First-principles data

formula & case & functional & remark & result \\
\hline
substitutional Sn on an Ga site near the amorphous HfO$_2$/amorphous InGa$_3$Zn$_2$O$_8$ interface & distance to interface 2 = 0.4 Å, in a-InGa$_3$Zn$_2$O$_8$, O coordination number 4 & HISS & one site in one model; one charge is only metastable; the glass itself may hold the carrier; the same calculation in HSE06 missed its lab check & E(+1/0) − E$_V$, with E$_V$ of amorphous InGa$_3$Zn$_2$O$_8$ 4.08 eV \\
O-deficient site (V_O) with added N close to the a-Al$_2$O$_3$/a-InGa$_3$Zn$_2$O$_8$ interface & 0.7 angstroms inside the Al$_2$O$_3$ (amorphous) from interface 1 & HISS & one site in one model; the passivant doesn't stay bonded at the defect; includes a wider rearrangement of the stack; an unsure charge correction; the same calculation in HSE06 missed its lab check & E(+5/+4) − E$_V$, with E$_V$ of amorphous InGa$_3$Zn$_2$O$_8$ 1.86 eV \\